Simulation summary

## BaSrCa2Li [#123]
PBEsol+D3(BJ) results
formation energy per atom: 0.16 eV atom⁻¹

## CuBO2 [#12]
MACE-MPA-0 (machine-learned potential) results
formation energy per atom: -1.63 eV atom⁻¹